Calculations on the reaction Al(CH3)2* → AlCH3* + CH3* (decomposition of an adsorbed fragment; the group's CH3 moves to a surface Al atom that is three or more bonds from its site, and its Al atom bonds to a surface N atom that is two bonds from its site) at two bonded surface atoms (Al-H and N-Al(CH3)2) on otherwise clean AlN(101̄0) (slab area 1.23 nm² per cell) with HSE06-D3(BJ)//r2SCAN+rVV10 (remark: its k-points omit Γ, so the gap may be too wide) yield a calculated gap between the highest occupied and lowest unoccupied levels of the unreacted thin slab (surface states included) of 4.21 eV, a position of the slab's highest filled level on the vacuum scale prior to the reaction step of -6.65 eV, an E_LUMO of the slab vs. vacuum (before the step) of -2.44 eV and a calculated band gap E_g of the thin slab with its surface states in the product-adsorbed configuration of 3.40 eV. With r2SCAN meta-GGA, we obtain for W-substituted R3m InGaZnO₄ (In-site fraction 4%, dopant density 4.9×10²⁰ cm⁻³) (Ga and Zn each in their own layers, supercell of neutral dopants, lattice constants from undoped r2SCAN, 3m dopant site, SOC not included) (remark: not checked against measurements; dopant states pin the Fermi level, so the carrier count is an estimate) a supercell magnetic moment per dopant atom of 2.21 Bohr magnetons, a W magnetic moment of 1.71 Bohr magnetons and a contribution of W's neighbours to the magnetic moment of 0.01 Bohr magnetons. Calculations on the reaction Ga(CH3)2* + H* → GaCH3* + CH4(g) (elimination from an adsorbed fragment; the group's CH3 leaves with the other site's H) at neighbouring atoms of two dimers in one row (Ge-Ga(CH3)2 and Ge-H) on otherwise H-passivated Si(001)-(2 × 1) surface (slab area 2.36 nm² per cell) with HSE06-D3(BJ)//r2SCAN+rVV10 (remark: not checked against measurements) yield an energy barrier of 1.69 eV and a ΔE‡_rev (adsorbed products → TS) of 1.66 eV. With HSE06 hybrid DFT, we obtain for a near-interface Si vacancy in SiO₂/Si₀.₇₅Ge₀.₂₅(110) with the Si₀.₇₅Ge₀.₂₅ strained to match Si (d_int = 8.7 Å in Si₀.₇₅Ge₀.₂₅ (interface #1), 1NN shell: 3 Ge, 1 Si) (remark: one site in one model; one charge is only metastable; not converged with the cell's size; this method missed its lab check) a thermodynamic charge-state transition energy (+2/+1) from the valence band top of Si₀.₇₅Ge₀.₂₅ of -0.30 eV, an E_C − E_t (+2/+1, Si₀.₇₅Ge₀.₂₅) of 1.19 eV, a (+2/+1) charge transition level above the VBM of amorphous SiO₂ of 3.53 eV, a (+2/+1) charge transition level below the CBM of amorphous SiO₂ of 3.94 eV, a thermodynamic charge-state transition energy (+1/0) from the valence band top of Si₀.₇₅Ge₀.₂₅ of -0.20 eV and an E_C − E_t (+1/0, Si₀.₇₅Ge₀.₂₅) of 1.09 eV. With HSE06 ΔSCF on r2SCAN geometries, we obtain for an O atom (of a hydroxyl; neighbours In at 2.11 Å (which has 6 O), In at 2.20 Å (6 O), In at 2.33 Å (6 O); H at 0.974 Å; 0.97 Å from the defect) at interstitial H (charge +1; as a hydroxyl; nearest metals In at 2.5 Å, In at 2.6 Å, In at 2.6 Å, In at 3.0 Å and In at 3.4 Å) in non-crystalline In₂O₃ (remark: a learned potential made the glass; without the cell's charged background, about 0.2 eV higher per unit of positive charge) an O 1s core-level shift (CLS) from the mean O binding energy in the pristine film of 2.40 eV. Calculations on La on Hf's site next to Sn on Hf's site in monoclinic HfO2 in P21/c (in its lowest form at each charge) with HSE06 hybrid DFT (remark: not checked against measurements) yield a (-/0) CTL above the VBM of 0.99 eV, a shift per unit pressure of the (0/-1) defect level measured from the valence band edge, E_T − E_V of 3 meV/GPa and a ∂(E_CBM − ε(0/-1))/∂P of -2 meV/GPa. With HSE06 on r2SCAN geometries, we obtain for an In atom (bonded to 6 O at 2.03 to 2.28 Å) in non-crystalline In-Ga oxide of metal composition In:Ga = 2:1 (non-defective cell, melt-quench realization 8) (remark: such values missed their lab check, which had only other elements; a learned potential made the glass) a ¹¹⁵In nuclear quadrupole coupling constant (C_Q) of -252 MHz. With TASK, we obtain for interstitial C near the interface of Al2O3 on 4H-SiC(0001) (3.1 Å into the amorphous Al2O3 from interface 1, the Si face, (0001), of 4H-SiC against Al2O3, bonded to 1 Al + 2 O at charge +2, bonded to 4 Al at charge -4) (remark: one site in one model; includes a wider rearrangement of the stack; the defect moves or rebonds away from this site; its depth differs with its charge; the same calculation in HSE06 missed its lab check) a U_eff (q = -2) of -0.73 eV. Calculations on one extra Mo atom in Mo₅Si₃ in I4/mcm, #140 (occupying a Si site after displacing its Si atom) with RPBE + dilute-defect thermodynamics (remark: not checked against measurements) yield a low-T effective defect formation energy, E_f^eff, for the on-stoichiometry crystal of 5.31 eV. With DFT (PBEsol), we obtain for the [010] step on the (100) surface of Ni in Fm3̄m, #225 (Ni atom coordinated by 6 atoms within 2.94 Å, non-reconstructed (401) vicinal with single-height steps separating terraces of width 6.9 Å) a displacement Δz from the ideal bulk site along the outward normal of the vicinal surface of -0.11 Å, an average bond length change relative to bulk of -2.7 %, a mean energy of the filled d states (E_F set to zero) of -1.60 eV and an atomic magnetic moment of 0.78 Bohr magnetons. With G0W0@ωB97X-D3(BJ)//ωB97X-D3(BJ), we obtain for gaseous Te(tBu)F (name: (tert-butyl)fluorotellurium) (remark: not checked against measurements) an E_B of occupied level 14 (numbered from the HOMO, degenerate levels grouped) of 20.3 eV, an E_B of occupied level 15 (numbered from the HOMO, degenerate levels grouped) of 22.7 eV, an E_B of occupied level 16 (numbered from the HOMO, degenerate levels grouped) of 25.9 eV and an E_B of occupied level 17 (numbered from the HOMO, degenerate levels grouped) of 35.3 eV. With r2SCAN + T-matrix and Boltzmann transport, we obtain for Ba_Zn in wurtzite OZn in P6₃mc, #186 (uncharged defects, concentration 1×10^20 cm^-3) (remark: this method missed its lab check; the longest shear waves are probably too slow) a mean phonon-defect scattering rate at 0.5 THz (force-constant perturbation only) of 0.11 ns⁻¹ and a mean phonon-defect scattering rate at 1 THz (force-constant perturbation only) of 2.4 ns⁻¹.